Relaxed structures from a DFT study of C on O's site in HfZrO4 (P21)

They can include metastable forms and reference structures, such as a clean host or a free molecule. Learned potentials proposed many of the starting structures, and made any amorphous part.

A periodic cell (CHf16O63Zr16, charge +6), relaxed in r2SCAN with forces of up to 0.44 eV/Å left:
96
Lattice="-0.0046 0 10.5321 10.0993 0 5.2652 -0.0023 10.1551 5.266" pbc="T T T"
O 1.387 1.039 1.394
Zr 1.15 2.665 2.921
O 2.902 3.39 3.427
O 0.054 1.216 3.815
O 0.124 6.226 3.845
O 5.232 1.258 3.895
O 0.124 3.789 4.215
O 2.638 0.928 4.29
O 7.935 0.77 4.553
Hf 3.907 2.572 5.128
Hf 1.152 5.144 5.484
O 7.314 3.333 5.978
O 2.237 3.375 6.017
O 2.295 8.387 6.163
O 4.913 1.242 6.422
O 4.824 6.321 6.462
O 4.878 3.786 6.635
O 2.25 0.807 7.121
O 7.338 0.766 7.105
O 7.208 5.79 7.171
O 2.142 5.853 7.196
Zr 1.203 2.559 7.705
Zr 6.301 2.552 7.657
Zr 6.214 7.558 7.75
Zr 1.133 7.654 7.795
Zr 8.868 4.981 8.034
Zr 3.835 5.085 8.022
Zr 3.972 10.077 8.186
O 7.985 3.171 8.614
O 2.938 3.262 8.711
O 2.788 8.43 8.743
O 7.764 8.412 8.674
O 5.176 1.264 9.104
O 5.155 6.364 9.147
O 0.213 1.143 9.186
O 5.427 3.888 9.203
O 0.188 6.318 9.168
O 0.23 3.752 9.341
O 0.151 8.845 9.376
O 5.166 8.902 9.377
O 2.814 5.784 9.84
O 7.837 5.798 9.762
O 7.812 0.693 9.855
O 2.671 1.079 10.147
Hf 4.243 2.683 10.232
Hf 8.766 7.506 10.342
Hf 8.814 2.482 10.433
Hf 3.819 7.562 10.382
Hf 1.103 5.101 10.646
Hf 6.206 5.141 10.719
Hf 1.162 10.103 10.723
Hf 6.283 10.14 10.68
C 2.113 1.715 11.117
O 7.157 3.272 11.233
O 2.35 2.952 11.33
O 7.223 8.359 11.292
O 2.25 8.398 11.385
O 9.93 1.238 11.732
O 4.757 1.27 11.76
O 4.833 6.377 11.782
O 9.881 6.422 11.758
O 9.941 9.055 11.85
O 4.828 3.859 11.872
O 9.899 3.812 11.975
O 4.863 8.876 11.956
O 2.146 5.709 12.395
O 7.219 5.811 12.421
O 7.168 0.749 12.45
Zr 6.181 2.558 12.999
Zr 1.137 7.498 12.998
Zr 6.202 7.59 13.024
Zr 3.922 10.131 13.19
Zr 8.912 5.106 13.315
Zr 3.873 5.133 13.353
Zr 8.786 10.013 13.441
O 7.936 3.247 13.864
O 7.913 8.258 13.929
O 2.547 8.747 14.166
O 5.214 6.36 14.434
O 5.251 3.812 14.57
O 5.143 8.892 14.588
O 2.739 6.019 15.005
O 7.901 5.778 15.087
Hf 8.85 2.55 15.486
Hf 1.189 9.633 15.602
Hf 3.902 7.601 15.684
Hf 8.879 7.563 15.692
Hf 6.218 5.082 15.96
Hf 6.173 10.104 16.021
O 7.214 8.353 16.518
O 9.876 6.255 17.004
O 10.04 3.578 17.24
O 9.907 8.818 17.208
O 4.855 8.862 17.25
Zr 8.85 10.126 18.547
O 10.074 8.657 19.74

A periodic cell (CHf16O63Zr16, charge +5, atomic moments summing to 0.7 μB), relaxed in r2SCAN with forces of up to 0.15 eV/Å left:
96
Lattice="-0.0046 0 10.5321 10.0993 0 5.2652 -0.0023 10.1551 5.266" pbc="T T T"
Zr 1.108 2.601 2.725
O 2.845 3.374 3.39
O 0.149 6.328 3.839
O 0.141 1.282 3.932
O 5.241 1.273 3.88
O 0.16 3.83 4.124
O 2.694 0.838 4.327
O 2.792 5.928 4.537
O 7.955 0.75 4.591
Hf 3.884 2.571 5.084
Hf 1.164 5.112 5.447
O 2.22 3.319 6.017
O 7.352 3.333 5.964
O 2.169 8.481 6.055
O 4.857 1.268 6.433
O 4.83 6.357 6.449
O 10.052 1.236 6.572
O 4.875 3.809 6.617
O 2.194 0.748 7.191
O 7.21 0.72 7.18
O 2.145 5.842 7.184
O 7.191 5.785 7.175
Zr 6.302 2.579 7.641
Zr 1.164 2.565 7.712
Zr 1.14 7.639 7.724
Zr 6.229 7.57 7.745
Zr 3.867 5.143 7.979
Zr 8.905 5.069 8.031
Zr 8.887 0.021 8.102
Zr 3.972 9.992 8.255
O 8.023 3.187 8.567
O 7.852 8.382 8.617
O 2.89 3.256 8.722
O 2.86 8.294 8.665
O 0.209 1.237 9.135
O 0.177 6.376 9.146
O 5.178 6.384 9.133
O 5.191 1.347 9.162
O 5.415 3.935 9.18
O 0.193 8.917 9.312
O 0.238 3.812 9.363
O 5.203 8.875 9.411
O 7.876 5.805 9.777
O 7.88 0.732 9.862
O 2.866 5.714 9.852
O 2.885 0.571 10.149
Hf 4.157 2.786 10.157
Hf 8.833 7.556 10.345
Hf 8.869 2.556 10.41
Hf 3.827 7.54 10.419
Hf 1.069 5.227 10.643
Hf 6.237 5.152 10.723
Hf 1.133 10.152 10.743
Hf 6.266 10.152 10.717
O 7.175 3.282 11.234
O 7.199 8.321 11.235
O 2.184 8.377 11.251
C 3.077 1.095 11.377
O 2.44 2.282 11.508
O 4.427 1.176 11.729
O 9.887 6.36 11.736
O 9.869 1.284 11.772
O 4.856 6.358 11.773
O 0.052 3.813 11.935
O 4.816 3.821 11.855
O 9.894 3.817 11.949
O 9.832 8.882 11.898
O 4.857 8.888 11.969
O 2.155 5.783 12.383
O 7.215 5.785 12.449
O 7.028 0.755 12.452
Zr 1.159 7.606 13.003
Zr 6.234 7.622 13.032
Zr 6.278 2.63 13.073
Zr 8.821 0.02 13.291
Zr 8.912 5.1 13.33
Zr 3.91 10.133 13.257
Zr 3.844 5.143 13.355
O 7.976 3.234 13.896
O 2.8 8.432 13.925
O 7.918 8.37 13.893
O 5.207 6.386 14.423
O 0.062 8.835 14.545
O 5.243 3.834 14.567
O 5.199 8.92 14.598
O 7.892 5.859 15.069
Hf 3.833 7.66 15.642
Hf 8.907 7.656 15.619
Hf 9.005 2.521 15.657
Hf 6.225 5.118 15.944
Hf 0.907 9.995 15.87
Hf 6.263 10.067 15.955
O 7.243 8.38 16.503
O 9.846 6.374 16.993
O 4.872 8.87 17.238
O 9.898 8.905 17.2

A periodic cell (CHf16O63Zr16), relaxed in r2SCAN with forces of up to 0.28 eV/Å left:
96
Lattice="-0.0046 0 10.5321 10.0993 0 5.2652 -0.0023 10.1551 5.266" pbc="T T T"
O 2.194 0.647 1.873
Zr 1.152 2.431 2.493
Zr 3.871 0.014 2.81
O 2.894 3.207 3.345
C 0.266 0.918 3.844
O 5.27 1.281 3.868
O 0.188 6.291 3.861
O 0.175 3.679 4.083
O 2.968 0.671 4.628
O 7.896 0.762 4.553
O 2.857 5.78 4.577
Hf 3.874 2.547 5.092
Hf 6.183 0.037 5.407
Hf 1.149 5.027 5.421
Hf 1.275 0.078 5.617
O 2.207 8.333 5.904
O 2.184 3.243 5.974
O 7.234 3.294 5.965
O 9.884 1.266 6.395
O 4.815 1.294 6.481
O 4.858 6.355 6.463
O 4.844 3.833 6.665
O 7.104 0.773 7.142
O 2.138 5.787 7.176
O 7.2 5.772 7.206
O 2.191 0.775 7.293
Zr 1.237 7.652 7.645
Zr 6.189 2.58 7.734
Zr 6.217 7.62 7.743
Zr 1.159 2.617 7.777
Zr 3.902 0.011 8.079
Zr 8.896 5.036 8.07
Zr 3.852 5.098 8.077
O 7.913 3.231 8.611
O 2.886 3.281 8.63
O 2.913 8.289 8.596
O 7.946 8.32 8.6
O 5.22 1.283 9.141
O 5.224 6.344 9.131
O 0.185 6.582 9.142
O 0.194 1.313 9.153
O 0.289 9.497 9.177
O 5.228 3.82 9.335
O 0.189 3.916 9.338
O 5.262 8.877 9.322
O 2.878 0.728 9.843
O 7.806 0.684 9.783
O 2.842 5.815 9.847
O 7.889 5.825 9.838
Hf 8.908 2.369 10.324
Hf 8.926 7.615 10.339
Hf 3.862 2.542 10.38
Hf 3.877 7.614 10.362
Hf 1.179 0.015 10.669
Hf 6.175 0.007 10.718
Hf 6.235 5.049 10.702
Hf 1.191 5.077 10.756
O 7.243 3.23 11.218
O 2.187 3.268 11.232
O 2.183 8.334 11.23
O 7.299 8.423 11.264
O 4.875 6.353 11.727
O 9.909 6.359 11.714
O 4.846 1.284 11.754
O 9.889 1.302 11.846
O 4.875 3.811 11.943
O 4.875 8.891 11.915
O 9.934 8.877 11.867
O 9.928 3.856 11.97
O 7.208 0.694 12.443
O 2.161 5.784 12.473
O 7.215 5.779 12.458
Zr 6.262 2.558 12.997
Zr 1.172 7.607 13.001
Zr 6.237 7.614 12.983
Zr 8.777 10.142 13.151
Zr 3.86 5.053 13.341
Zr 8.949 5.165 13.328
Zr 8.911 0.03 13.352
O 2.905 8.306 13.847
O 7.957 3.292 13.871
O 8.008 8.262 13.866
O 5.238 6.341 14.385
O 5.247 3.816 14.6
O 0.203 8.886 14.556
O 5.266 8.88 14.578
O 7.918 5.832 15.132
Hf 8.919 2.59 15.627
Hf 3.885 7.597 15.604
Hf 8.873 7.63 15.671
Hf 6.219 5.082 15.969
O 7.204 8.332 16.498
O 9.89 6.346 17.01
O 9.892 3.795 17.205
O 4.839 8.881 17.196
O 9.91 8.896 17.153
